## low-density a-InGaZnO4 (ρ = 5.53 g/cm³), 24 Ga atoms, defect-free, melt-quenched sample 2
HSE06 on r²SCAN geometries results
remark: such values missed their lab check; a learned potential made the glass
mean absolute ⁷¹Ga quadrupolar coupling constant C_Q over all sites: 17.7 MHz
mean gallium-71 quadrupolar coupling magnitude C_Q for the 18 atoms with 4 oxygen nearest neighbours: 17.4 MHz
mean gallium-71 quadrupolar coupling magnitude C_Q for the 6 atoms with 5 oxygen nearest neighbours: 18.6 MHz